Calculated properties

Ni2ScAsO6 (#146) by r2SCAN+U and HSE06 → maximum longitudinal piezoelectric stress coefficient 0.93 C/m², max. longitudinal piezo coefficient d 3.5 pC/N, largest shear piezoelectric modulus d 6.7 pC/N, absolute value of the hydrostatic piezoelectric modulus d_h 1.7 pC/N, piezoelectric voltage constant g_33 maximized over crystal orientation 30.5 mV m/N, maximum thickness-mode electromechanical coupling coefficient k_t² 2.1 %
cadmium hydroxide chloride (Cd(OH)Cl) (#186) by r2SCAN+rVV10 and r2SCAN → maximum longitudinal piezoelectric stress coefficient 0.95 C/m², max. longitudinal piezo coefficient d 27.0 pC/N, largest shear piezoelectric modulus d 23.8 pC/N, absolute value of the hydrostatic piezoelectric modulus d_h 13.8 pC/N, piezoelectric voltage constant g_33 maximized over crystal orientation 339 mV m/N, maximum thickness-mode electromechanical coupling coefficient k_t² 24.7 %
Zn8Se7S (#216) by r²SCAN → maximum longitudinal piezoelectric stress coefficient 0.02 C/m², max. longitudinal piezo coefficient d 0.2 pC/N, largest shear piezoelectric modulus d 0.3 pC/N, absolute value of the hydrostatic piezoelectric modulus d_h 0.0 pC/N, piezoelectric voltage constant g_33 maximized over crystal orientation 2.3 mV m/N, maximum thickness-mode electromechanical coupling coefficient k_t² 0.0 %
K4Al3Si3O12Cl (#218) by r²SCAN → maximum longitudinal piezoelectric stress coefficient 0.01 C/m², max. longitudinal piezo coefficient d 0.1 pC/N, largest shear piezoelectric modulus d 0.2 pC/N, absolute value of the hydrostatic piezoelectric modulus d_h 0.0 pC/N, piezoelectric voltage constant g_33 maximized over crystal orientation 3.3 mV m/N, maximum thickness-mode electromechanical coupling coefficient k_t² 0.0 %
AuAsOS (P21) by r²SCAN → maximum longitudinal piezoelectric stress coefficient 0.03 C/m², max. longitudinal piezo coefficient d 3.7 pC/N, maximum thickness-mode electromechanical coupling coefficient k_t² 0.1 %, largest effective e_31 of a substrate-clamped film 0.11 C/m², highest piezoelectric harvester figure of merit 0.16 GPa
strontium tantalum oxynitride (SrTaO2N) (#9) by r²SCAN → maximum longitudinal piezoelectric stress coefficient 7.30 C/m², max. longitudinal piezo coefficient d 31.0 pC/N, largest shear piezoelectric modulus d 48.2 pC/N, absolute value of the hydrostatic piezoelectric modulus d_h 32.3 pC/N, piezoelectric voltage constant g_33 maximized over crystal orientation 34.0 mV m/N, maximum thickness-mode electromechanical coupling coefficient k_t² 24.7 %
AgIn2SbTe2 (#36) by r2SCAN+rVV10 and r2SCAN → maximum longitudinal piezoelectric stress coefficient 0.18 C/m², max. longitudinal piezo coefficient d 2.6 pC/N, largest shear piezoelectric modulus d 8.0 pC/N, absolute value of the hydrostatic piezoelectric modulus d_h 3.4 pC/N, piezoelectric voltage constant g_33 maximized over crystal orientation 17.5 mV m/N, maximum thickness-mode electromechanical coupling coefficient k_t² 0.3 %
SrAg2SiSe4 (I222) by r2SCAN+rVV10 and r2SCAN → maximum longitudinal piezoelectric stress coefficient 0.02 C/m², max. longitudinal piezo coefficient d 0.7 pC/N, largest shear piezoelectric modulus d 5.3 pC/N, absolute value of the hydrostatic piezoelectric modulus d_h 0.0 pC/N, piezoelectric voltage constant g_33 maximized over crystal orientation 6.2 mV m/N, maximum thickness-mode electromechanical coupling coefficient k_t² 0.0 %
ZnMn2GeO6 (#146) by r2SCAN+U and HSE06 → maximum longitudinal piezoelectric stress coefficient 1.10 C/m², max. longitudinal piezo coefficient d 5.3 pC/N, largest shear piezoelectric modulus d 9.1 pC/N, absolute value of the hydrostatic piezoelectric modulus d_h 5.7 pC/N, piezoelectric voltage constant g_33 maximized over crystal orientation 37.5 mV m/N, maximum thickness-mode electromechanical coupling coefficient k_t² 3.2 %
WOF3 (#19) by r2SCAN+U and HSE06 → maximum longitudinal piezoelectric stress coefficient 0.06 C/m², max. longitudinal piezo coefficient d 0.7 pC/N, largest shear piezoelectric modulus d 2.7 pC/N, absolute value of the hydrostatic piezoelectric modulus d_h 0.0 pC/N, piezoelectric voltage constant g_33 maximized over crystal orientation 8.7 mV m/N, maximum thickness-mode electromechanical coupling coefficient k_t² 0.1 %
Bi6FeNb3O18 (bismuth iron niobium oxide) (#1) by r2SCAN+U and HSE06 → maximum longitudinal piezoelectric stress coefficient 5.41 C/m², max. longitudinal piezo coefficient d 50.6 pC/N, largest shear piezoelectric modulus d 93.1 pC/N, absolute value of the hydrostatic piezoelectric modulus d_h 43.1 pC/N, piezoelectric voltage constant g_33 maximized over crystal orientation 67.2 mV m/N, maximum thickness-mode electromechanical coupling coefficient k_t² 33.5 %
CrSO4·3H2O (#9) by r2SCAN+U and HSE06 → maximum longitudinal piezoelectric stress coefficient 0.61 C/m², max. longitudinal piezo coefficient d 9.9 pC/N, largest shear piezoelectric modulus d 10.9 pC/N, absolute value of the hydrostatic piezoelectric modulus d_h 3.0 pC/N, piezoelectric voltage constant g_33 maximized over crystal orientation 185 mV m/N, maximum thickness-mode electromechanical coupling coefficient k_t² 7.7 %
Mg3Al2Se6 (magnesium aluminum selenide) (#146) by r2SCAN+rVV10 and r2SCAN → maximum longitudinal piezoelectric stress coefficient 0.21 C/m², max. longitudinal piezo coefficient d 5.9 pC/N, largest shear piezoelectric modulus d 11.1 pC/N, absolute value of the hydrostatic piezoelectric modulus d_h 2.4 pC/N, piezoelectric voltage constant g_33 maximized over crystal orientation 89.5 mV m/N, maximum thickness-mode electromechanical coupling coefficient k_t² 1.1 %
InSbSe (Cm) by r2SCAN+rVV10 and r2SCAN → maximum longitudinal piezoelectric stress coefficient 0.83 C/m², max. longitudinal piezo coefficient d 25.8 pC/N, largest shear piezoelectric modulus d 23.9 pC/N, absolute value of the hydrostatic piezoelectric modulus d_h 16.6 pC/N, piezoelectric voltage constant g_33 maximized over crystal orientation 175 mV m/N, maximum thickness-mode electromechanical coupling coefficient k_t² 11.2 %
BaRuTeO6 (#149) by r2SCAN and HSE06 → maximum longitudinal piezoelectric stress coefficient 0.17 C/m², max. longitudinal piezo coefficient d 2.4 pC/N, largest shear piezoelectric modulus d 5.3 pC/N, absolute value of the hydrostatic piezoelectric modulus d_h 0.0 pC/N, piezoelectric voltage constant g_33 maximized over crystal orientation 22.0 mV m/N, maximum thickness-mode electromechanical coupling coefficient k_t² 0.1 %
wurtzite-stannite Cu2CdSiS4 by r²SCAN → maximum longitudinal piezoelectric stress coefficient 0.36 C/m², max. longitudinal piezo coefficient d 3.9 pC/N, largest shear piezoelectric modulus d 6.1 pC/N, absolute value of the hydrostatic piezoelectric modulus d_h 0.6 pC/N, piezoelectric voltage constant g_33 maximized over crystal orientation 45.3 mV m/N, maximum thickness-mode electromechanical coupling coefficient k_t² 1.0 %
Sr3C3Te (#187) by r²SCAN → maximum longitudinal piezoelectric stress coefficient 0.82 C/m², max. longitudinal piezo coefficient d 27.6 pC/N, largest shear piezoelectric modulus d 55.3 pC/N, absolute value of the hydrostatic piezoelectric modulus d_h 0.0 pC/N, piezoelectric voltage constant g_33 maximized over crystal orientation 172 mV m/N, maximum thickness-mode electromechanical coupling coefficient k_t² 6.6 %
Na2MoO3(SeO3) (#198) by r²SCAN → maximum longitudinal piezoelectric stress coefficient 0.37 C/m², max. longitudinal piezo coefficient d 6.0 pC/N, largest shear piezoelectric modulus d 10.3 pC/N, absolute value of the hydrostatic piezoelectric modulus d_h 0.0 pC/N, piezoelectric voltage constant g_33 maximized over crystal orientation 73.9 mV m/N, maximum thickness-mode electromechanical coupling coefficient k_t² 1.9 %
CoMnS2 (cobalt manganese sulfide) (#115) by r2SCAN+U+rVV10 and HSE06 → maximum longitudinal piezoelectric stress coefficient 0.27 C/m², max. longitudinal piezo coefficient d 15.9 pC/N, largest shear piezoelectric modulus d 62.1 pC/N, absolute value of the hydrostatic piezoelectric modulus d_h 0.0 pC/N, piezoelectric voltage constant g_33 maximized over crystal orientation 164 mV m/N, maximum thickness-mode electromechanical coupling coefficient k_t² 1.5 %
γ-selenious anhydride (#26) by r2SCAN+rVV10 and r2SCAN → maximum longitudinal piezoelectric stress coefficient 1.09 C/m², max. longitudinal piezo coefficient d 37.0 pC/N, largest shear piezoelectric modulus d 68.1 pC/N, absolute value of the hydrostatic piezoelectric modulus d_h 23.7 pC/N, piezoelectric voltage constant g_33 maximized over crystal orientation 426 mV m/N, maximum thickness-mode electromechanical coupling coefficient k_t² 27.8 %
KIO2F2 (Pca21) by r²SCAN → maximum longitudinal piezoelectric stress coefficient 0.56 C/m², max. longitudinal piezo coefficient d 24.9 pC/N, largest shear piezoelectric modulus d 28.9 pC/N, absolute value of the hydrostatic piezoelectric modulus d_h 12.7 pC/N, piezoelectric voltage constant g_33 maximized over crystal orientation 415 mV m/N, maximum thickness-mode electromechanical coupling coefficient k_t² 14.7 %
potassium nickel(IV) periodate (KNiIO6) (#149) by r²SCAN → maximum longitudinal piezoelectric stress coefficient 0.25 C/m², max. longitudinal piezo coefficient d 2.3 pC/N, largest shear piezoelectric modulus d 5.3 pC/N, absolute value of the hydrostatic piezoelectric modulus d_h 0.0 pC/N, piezoelectric voltage constant g_33 maximized over crystal orientation 26.6 mV m/N, maximum thickness-mode electromechanical coupling coefficient k_t² 0.4 %
CoGaV3Se8 (cobalt gallium vanadium selenide) (#160) by r2SCAN and PBEsol+U → maximum longitudinal piezoelectric stress coefficient 0.11 C/m², max. longitudinal piezo coefficient d 1.3 pC/N, largest shear piezoelectric modulus d 2.9 pC/N, absolute value of the hydrostatic piezoelectric modulus d_h 0.8 pC/N, piezoelectric voltage constant g_33 maximized over crystal orientation 7.6 mV m/N, maximum thickness-mode electromechanical coupling coefficient k_t² 0.1 %
Ba5Si2N6 (P212121) by r²SCAN → maximum longitudinal piezoelectric stress coefficient 0.31 C/m², max. longitudinal piezo coefficient d 6.7 pC/N, largest shear piezoelectric modulus d 22.7 pC/N, absolute value of the hydrostatic piezoelectric modulus d_h 0.0 pC/N, piezoelectric voltage constant g_33 maximized over crystal orientation 36.1 mV m/N, maximum thickness-mode electromechanical coupling coefficient k_t² 0.6 %
stannite-type CuZn2GaSe4 by r²SCAN → maximum longitudinal piezoelectric stress coefficient 0.00 C/m², max. longitudinal piezo coefficient d 0.1 pC/N, largest shear piezoelectric modulus d 0.3 pC/N, absolute value of the hydrostatic piezoelectric modulus d_h 0.0 pC/N, piezoelectric voltage constant g_33 maximized over crystal orientation 0.5 mV m/N, maximum thickness-mode electromechanical coupling coefficient k_t² 0.0 %
Ca2ZnO3 (calcium zinc oxide) (#36) by r²SCAN → maximum longitudinal piezoelectric stress coefficient 1.68 C/m², max. longitudinal piezo coefficient d 17.9 pC/N, largest shear piezoelectric modulus d 21.1 pC/N, absolute value of the hydrostatic piezoelectric modulus d_h 6.9 pC/N, piezoelectric voltage constant g_33 maximized over crystal orientation 115 mV m/N, maximum thickness-mode electromechanical coupling coefficient k_t² 14.7 %
Ba2SmInSe5 (barium samarium indium selenide) (#36) by r2SCAN+rVV10 and r2SCAN → maximum longitudinal piezoelectric stress coefficient 0.21 C/m², max. longitudinal piezo coefficient d 4.9 pC/N, largest shear piezoelectric modulus d 9.1 pC/N, absolute value of the hydrostatic piezoelectric modulus d_h 3.1 pC/N, piezoelectric voltage constant g_33 maximized over crystal orientation 41.3 mV m/N, maximum thickness-mode electromechanical coupling coefficient k_t² 0.6 %
Mn2FeGaO6 (manganese iron gallium oxide) (#1) by r2SCAN+U and HSE06 → maximum longitudinal piezoelectric stress coefficient 1.48 C/m², max. longitudinal piezo coefficient d 12.1 pC/N, largest shear piezoelectric modulus d 22.3 pC/N, absolute value of the hydrostatic piezoelectric modulus d_h 5.5 pC/N, piezoelectric voltage constant g_33 maximized over crystal orientation 70.4 mV m/N, maximum thickness-mode electromechanical coupling coefficient k_t² 6.0 %
Mg3CdTe4 (magnesium cadmium telluride) (#215) by r2SCAN+rVV10 and r2SCAN → maximum longitudinal piezoelectric stress coefficient 0.16 C/m², max. longitudinal piezo coefficient d 4.2 pC/N, largest shear piezoelectric modulus d 7.2 pC/N, absolute value of the hydrostatic piezoelectric modulus d_h 0.0 pC/N, piezoelectric voltage constant g_33 maximized over crystal orientation 58.6 mV m/N, maximum thickness-mode electromechanical coupling coefficient k_t² 0.5 %
YNbPt2Sn2 (Pmn21) by r²SCAN → maximum longitudinal piezoelectric stress coefficient 0.19 C/m², max. longitudinal piezo coefficient d 1.3 pC/N, largest shear piezoelectric modulus d 2.5 pC/N, absolute value of the hydrostatic piezoelectric modulus d_h 0.5 pC/N, piezoelectric voltage constant g_33 maximized over crystal orientation 6.4 mV m/N, maximum thickness-mode electromechanical coupling coefficient k_t² 0.1 %
MgGa2Te2Se2 (#5) by r2SCAN+rVV10 and r2SCAN → maximum longitudinal piezoelectric stress coefficient 0.15 C/m², max. longitudinal piezo coefficient d 2.6 pC/N, largest shear piezoelectric modulus d 5.7 pC/N, absolute value of the hydrostatic piezoelectric modulus d_h 0.1 pC/N, piezoelectric voltage constant g_33 maximized over crystal orientation 31.2 mV m/N, maximum thickness-mode electromechanical coupling coefficient k_t² 0.4 %
KTbGeS4 (#4) by r2SCAN+rVV10 and r2SCAN → maximum longitudinal piezoelectric stress coefficient 0.29 C/m², max. longitudinal piezo coefficient d 4.1 pC/N, largest shear piezoelectric modulus d 7.8 pC/N, absolute value of the hydrostatic piezoelectric modulus d_h 1.5 pC/N, piezoelectric voltage constant g_33 maximized over crystal orientation 50.0 mV m/N, maximum thickness-mode electromechanical coupling coefficient k_t² 1.2 %